Computed values

Crystal & Space group & System & Theory & Remark & Result \\
\hline
baddeleyite-type hafnia & - & Mg$_{Hf}$-S$_{O}$, charge -2, on the O site with 3 Hf at 2.04 to 2.14 Å, atom: Mg with 5 O at 1.96 to 2.40 Å and 1 S at 2.32 Å, part of the defect & PBEsol ΔSCF on r2SCAN geometries & such values missed their lab check, which had only other elements; the frozen core may make Mg's shifts 10 to 20% too large & core-level Mg 2p binding-energy shift (relative to Mg on Hf's site at charge -2) -0.52 eV \\
pristine InP(110) & - & adsorbed product of the step AlMe3 → AlMe2* + Me*, surface concentration Γ = 0.68 nm⁻² & r2SCAN on r2SCAN+rVV10 geometries & the product may have lower forms & shift of the vacuum level by the adsorbate (relative to the adsorbate-free surface) -0.13 eV \\
the reaction MoHCp(CO)3* → MoCp(CO)3* + H* on Mo(110) precovered with 9.1 CO per nm² & - & 1.75 nm² cell & rev-vdW-DF2 & this method missed its lab check on clean surfaces' barriers; any barrier to entering the layer is left out & energy of the transition state relative to the gas-phase reactant -4.04 eV \\
MoF$_5$ adsorbed on the Si-terminated Mo$_3$Si(110) surface pre-covered by 7.4 Cl nm⁻² & - & supercell area of 1.35 nm² & rev-vdW-DF2 & the layer rearranges into a higher form than its reference, and a lower one may exist; it may split as it lands & net Bader charge on the adsorbate -2.10 e; work function change on adsorption 0.33 eV; highest harmonic wavenumber of the adsorbate 621 cm-1 \\
(111) surface of iridium with 25% of its fcc hollows occupied by oxygen in a 2×2 superstructure & - & Mo atom (bonded to O and 4 Cl, and to O of the surface) of intact adsorbed MoOCl4, surface concentration Γ = 0.98 nm⁻² & PBEsol ΔSCF on r2SCAN+rVV10 geometries & not checked against measurements; at best metastable, as a reacted form is lower; less sure for a transition metal in a compound & core-level Mo 3d5/2 binding-energy shift (relative to Mo bonded to O and 4 Cl in gaseous MoOCl4, after adding the adsorbate-free surface's work function) -4.16 eV \\
HF/H$_3$PO$_4$ attack on the Si–O bond of Si(NH$_2$)$_3$–OSiH$_3$ (SiON cluster model) in water & - & 3 more waters included explicitly, 1 mol dm⁻³ etchant with its components already associated, proceeds associatively & PBE0-D3(BJ)/SMD//B3LYP-D4 & this method missed its lab check; in ωB97M-V/SMD it lies below a neighboring minimum, so is no barrier from that side & Gibbs energy of the third transition state relative to the separated reactants (H transfer, 25 °C) -67.2 kJ/mol \\
beta-Si3N4 & P63/m & Ge on Si's site next to a vacancy of N, charge +3, on the N site with 3 Si at 1.73 Å, atom: Si with 3 N at 1.66 Å, 2.4 Å from the defect & r2SCAN meta-GGA & - & Bader charge of Si (ground state) 2.98 e; change in the Bader charge of Si (from the perfect crystal) -0.13 e \\
hydroxylated α-Al$_2$O$_3$(1-102) (4.1 nm⁻² terminal OH, 4.1 nm⁻² bridging OH) & - & etch step *Al + *OH + HF(g) + NH3(g) → *Al-F + H2O(g) + NH3(g) (HF turning OH into H2O, with NH3 as the proton's relay), cell area 1.22 nm² & HSE06-D3(BJ)//r2SCAN+rVV10 & not checked against measurements; a barrierless path may exist; a higher saddle may lie on the way; the saddle covers only a later part of the step & activation barrier (from the start of the path) 0.46 eV; transition-state energy (relative to the separated reactants) -2.41 eV \\
decomposition step of surface-bound cyclic CH(CH$_3$)CH$_2$N(CH$_3$)$_2$SiHO to cyclic CH(CH$_3$)CH$_2$N(CH$_3$)$_2$SiO plus adsorbed H on Ni(111) & - & - & optB88-vdW//rev-vdW-DF2 & not checked against measurements & reaction energy (each species adsorbed separately) -0.34 eV \\
[Hg(C$_2$H$_3$N$_3$)$_2$(H$_2$O)$_3$]2+ in water & - & square pyramidal, singlet, ligand bound by 2 ring N, protonated at ring N ×2; ligand, in any protonation state: 1,2,4-triazole & B3LYP-D4/C-PCM with 12 explicit outer waters & - & mean bond length from Hg to the ligand's ring N 2.116 Å; mean bond length from Hg to water 2.636 Å; number of hydrogen bonds donated to the outer waters 8; number of hydrogen bonds accepted from the outer waters 3 \\
Co substituting for Al at the Σ9 (221)[1-10] symmetric tilt grain boundary in CsCl-type NiAl & - & 1.35 solute atoms per nm² & GGA-PBEsol & not checked against measurements; a lower structure may exist & segregation energy from the same sort of site in bulk NiAl (negative if bound) (most stable site) -0.29 eV \\
Cu diffusion along the coincidence interface of Ru(0001) with TiN(001) & - & near-coincidence 16:11 cell, rotated through 4.3°, TiN layer under 3.1% and -0.2% in-plane strain & GGA-PBEsol & the same calculation in r2SCAN missed its lab check; an idealized interface & segregation energy from its most stable site in bulk Ru (negative if bound) -1.39 eV \\